Computed values

AlZn (space group P4/nmm, No. 129), (100)-oriented surface, slab thickness = 7.0 Å; optB88-vdW; work function Φ 4.17 eV
In2RhMg (space group Cmcm, No. 63), (001)-oriented surface, slab thickness = 4.2 Å; PBEsol; E_surf 1.16 J/m^2
CuHfGeSi (space group P4/nmm, No. 129), (100)-oriented surface, slab thickness = 11.1 Å; LDA; DOS within ~0.2 eV of E_F 0.451 states/eV per atom
stannite SnHgCu2S4, substitutional Zn on the Hg site (Zn_Hg), on 1 of 4 sublattice sites; PBEsol; ΔE_sub -1.13 eV
Ag17InTe12 (space group C2, No. 5); HSE06; DOS within ~0.4 eV of E_F 0.345 states/eV per atom
Pb3Th5 (space group P63/mcm, No. 193), substitutional Zr on the Th site (Zr_Th) (8-fold site), on 1 of 20 sublattice sites; HSE06; DOS within ~0.4 eV of E_F 0.547 states/eV per atom
SnNiSb (space group R-3m, No. 166), substitutional Pb on the Sb site (Pb_Sb), on 1 of 8 sublattice sites; SOGGA; DOS within ~0.4 eV of E_F 0.517 states/eV per atom
ordered Sn0.0625Ge0.9375 (space group P-42m, No. 111); HSE06; DOS within ~0.4 eV of E_F 0.012 states/eV per atom